Simulation summary

r2SCAN + T-matrix and Boltzmann transport predicts that Cd_Si in β-silicon carbide (q = +1, S = 3/2, without phonon–carrier scattering, n_def = 1×10²⁰ cm⁻³) (remark: this method missed its lab check on dopants that give free carriers; the defect's scattering is probably a little low; leaves out scattering by the defect's spin or reorientation; may not be converged in the phonon mesh) has a thermal conductivity (lattice part, 200 K) of 250 W/mK, a thermal conductivity (lattice part, 400 K) of 161 W/mK and a thermal conductivity (lattice part, 600 K) of 119 W/mK.